Computed values

At the r2SCAN+U level, magnesium zinc manganese oxide (MgZnMnO4) (space group No. 74) shows a hydrostatic pressure coefficient of the energy gap of 12.2 meV/GPa, a calculated derivative of the band gap with respect to ln V of -2.06 eV, a calculated dE_g^dir/d ln V of -3.00 eV, a volume dependence of the magnetic moment, ∂ln m/∂ln V of 0.46 and a bulk modulus under hydrostatic loading of 168 GPa.
At the r²SCAN level, yttrium zirconium oxide (YZr5O12) (space group No. 1) shows a hydrostatic pressure coefficient of the energy gap of -1.8 meV/GPa, a calculated derivative of the band gap with respect to ln V of 0.35 eV, a calculated dE_g^dir/d ln V of -0.50 eV, a volume dependence of the magnetic moment, ∂ln m/∂ln V of 0.22 and a bulk modulus under hydrostatic loading of 193 GPa.
According to r2SCAN+U, calcium chromium oxide (Ca5Cr3O13) (space group No. 1) has a hydrostatic pressure coefficient of the energy gap of -8.0 meV/GPa, a calculated derivative of the band gap with respect to ln V of 0.55 eV, a calculated dE_g^dir/d ln V of 0.14 eV, a volume dependence of the magnetic moment, ∂ln m/∂ln V of 0.03 and a bulk modulus under hydrostatic loading of 68.7 GPa.
According to r²SCAN, BaBiSbO6 (space group P-31c) has a hydrostatic pressure coefficient of the energy gap of 43.0 meV/GPa, a calculated derivative of the band gap with respect to ln V of -3.35 eV, a calculated dE_g^dir/d ln V of -2.99 eV and a bulk modulus under hydrostatic loading of 77.9 GPa.
As measured, PbTe (Fm-3m) has a pressure slope of the gap of -70 meV/GPa and a bulk modulus of 40.1 GPa. At the r2SCAN+rVV10 level, PbTe (lead(II) telluride) (space group No. 139) shows a hydrostatic pressure coefficient of the energy gap of -443 meV/GPa, a calculated derivative of the band gap with respect to ln V of 9.33 eV, a calculated dE_g^dir/d ln V of 4.59 eV and a bulk modulus under hydrostatic loading of 21.1 GPa.
At the r2SCAN+rVV10 level, IrTe6I3 (space group No. 167) shows a hydrostatic pressure coefficient of the energy gap of -63.7 meV/GPa, a calculated derivative of the band gap with respect to ln V of 1.21 eV, a calculated dE_g^dir/d ln V of 1.21 eV and a bulk modulus under hydrostatic loading of 18.9 GPa.
At the r²SCAN level, Zn2GaPN4 (space group No. 82) shows a hydrostatic pressure coefficient of the energy gap of 36.4 meV/GPa, a calculated derivative of the band gap with respect to ln V of -7.29 eV, a calculated dE_g^dir/d ln V of -6.91 eV and a bulk modulus under hydrostatic loading of 200 GPa.
At the r2SCAN+U level, strontium manganese fluoride (SrMnF5) (space group No. 15) shows a hydrostatic pressure coefficient of the energy gap of 5.0 meV/GPa, a calculated derivative of the band gap with respect to ln V of -0.18 eV, a calculated dE_g^dir/d ln V of -0.24 eV, a volume dependence of the magnetic moment, ∂ln m/∂ln V of 0.04 and a bulk modulus under hydrostatic loading of 36.3 GPa.
According to r2SCAN+rVV10, sodium calcium aluminum arsenide (Na3Ca3AlAs4) (space group No. 186) has a hydrostatic pressure coefficient of the energy gap of -16.6 meV/GPa, a calculated derivative of the band gap with respect to ln V of 0.69 eV, a calculated dE_g^dir/d ln V of 0.69 eV and a bulk modulus under hydrostatic loading of 41.7 GPa.
At the r2SCAN+rVV10 level, C14H24FeKN8 (space group No. 87) shows a hydrostatic pressure coefficient of the energy gap of -13.7 meV/GPa, a calculated derivative of the band gap with respect to ln V of 0.27 eV, a calculated dE_g^dir/d ln V of 0.28 eV and a bulk modulus under hydrostatic loading of 19.8 GPa.
According to r2SCAN+rVV10, Ba4Se3S (space group No. 65) has a hydrostatic pressure coefficient of the energy gap of -37.2 meV/GPa, a calculated derivative of the band gap with respect to ln V of 1.56 eV, a calculated dE_g^dir/d ln V of 1.56 eV and a bulk modulus under hydrostatic loading of 42.0 GPa.
At the r2SCAN+rVV10 level, Sb2OS2 (space group C2/m) shows a hydrostatic pressure coefficient of the energy gap of -78.2 meV/GPa, a calculated derivative of the band gap with respect to ln V of 2.18 eV, a calculated dE_g^dir/d ln V of 2.19 eV and a bulk modulus under hydrostatic loading of 27.8 GPa.